DFT results

At the r2SCAN+U level, Ba2CoNbO6 (I4/mmm, No. 139) shows a mean atomic volume of 13.3 Å^3/atom.
According to r2SCAN+rVV10, Na4Ba3Pd3 (Cmmm, No. 65) has a formation energy of -0.27 eV per atom.
According to DFT-PBE, TaNb2Bi3 (Cmme, No. 67) has a net spin moment of 0.00 Bohr magnetons per atom.
According to DFT (r2SCAN), CuGaS2 (Cm, No. 8) has a volumetric mass density of 4.40 g/cm³, an energy relative to competing phases of 27 meV/atom and a cohesive energy (E_coh) of 3.85 eV per atom. When CuGaS2 (chalcopyrite, I-42d) is measured, the density is 4.35 g/cm³.
According to r2SCANh, GaAl2P3 (P3m1, No. 156) has a calculated direct band gap of 2.92 eV, a volumetric mass density of 2.94 g/cm³ and an energy relative to competing phases of 2 meV/atom.
According to DFT (r2SCAN), CaSO4 (I4_1/a, No. 88) has a formation energy of -2.34 eV per atom. Experimentally, CaSO4 (anhydrite, Cmcm) has a formation enthalpy of -1434.5 kJ/mol (298 K).
According to DFT (r2SCAN), VMn3 (Fm-3m) has a formation energy of -0.09 eV per atom.
According to DFT (r2SCAN), Ba4P2O (Cmce, No. 64) (gap: G0W0, wavelength: 480, thickness: 500) has a calculated Kane parameter E_p for the transition across the lowest direct bandgap of 0.84 eV.